DFT results

At the PET-MAD-S 1.6 (machine-learned potential) level, Nb$_2$TiMoC$_4$ [I$\bar{4}$m2] shows an E$_f$ of -0.6 eV/atom.

According to WC, neutral antisite S on the Pd sublattice ($\mathrm{S_{Pd}}$) in PdAgS$_4$ [P2/c] (24-atom cell, from the pure elements) (remark: doubtful: it includes the strain energy of another functional's geometry) has a formation enthalpy of 1.3 eV.

According to HSE03, Mo substituting for W (next to 6 Si, 2 Ti and 4 W) in W2Ti3V3Si8 [Pmm2] (1 in 4) has an electronic density of states near the Fermi level (within about 0.4 eV) of 0.424 states/eV per atom.

At the r²SCAN level, MgLa$_2$Co$_2$ [P4/mbm] shows an E$_f$ of 0.1 eV/atom.

At the HSE06 level, neutral antisite Te on the Cd sublattice ($\mathrm{Te_{Cd}}$) (next to 2 Se and 2 Te) in ordered Cd$_{0.6}$Zn$_{0.4}$Se$_{0.8}$Te$_{0.2}$ [Imm2] (30-atom cell) (remark: doubtful: the moment doesn't fit the electron count, so bands are partly filled on this k-mesh) shows a calculated HOMO-LUMO gap of 0.000 eV, a total spin magnetic moment of the cell of 1 Bohr magnetons and a maximum spin magnetic moment on a single atom of 0.316 Bohr magnetons.

At the HSE06 level, Co substituting for Zn ($\mathrm{Co_{Zn}}$) in ilmenite-type zinc tin trioxide (1 in 8) shows a calculated HOMO-LUMO gap of 2.451 eV, a total spin magnetic moment of the cell of 3 Bohr magnetons and a maximum spin magnetic moment on a single atom of 2.691 Bohr magnetons.

According to MS-PBEl, a neutral B vacancy ($\mathrm{V_{B}}$) (site 1 of 3) in NbW$_2$MoB$_4$ [Amm2] (24-atom cell, from the pure elements) (remark: doubtful: it includes the strain energy of another functional's geometry) has a formation enthalpy of 1.4 eV.

According to PBEsol, VFe$_2$Ni$_3$ [P4/mmm] has an electronic density of states near the Fermi level (within about 0.4 eV) of 0.894 states/eV per atom, a spin polarization ratio near the Fermi energy of -12.52 % and a maximum spin magnetic moment on a single atom of 2.475 Bohr magnetons.

According to r²SCAN+SOC, a (11$\bar{2}$0)-oriented surface of PdAuBi$_6$ [R$\bar{3}$] (3.5 Å film) has a work function of 4.3 eV.

At the PET-OMat-S (machine-learned potential) level, Rh substituting for Ir ($\mathrm{Rh_{Ir}}$) in Y$_2$IrSi$_2$ [C2/m] (1 in 6) shows a substitutional energy of 0.0 eV.

At the vdW-DF-C09 level, Sc substituting for Ca ($\mathrm{Sc_{Ca}}$) in CaPdF$_4$ [I4/mcm] (1 in 4) (remark: doubtful: it includes the strain energy of another functional's geometry) shows a substitutional energy of -0.5 eV.

At the HSE06 level, the (010) surface of Ru2CuAl3 [Cmmm] (18.7 Å film) shows a calculated electronic band gap of 0.0 eV.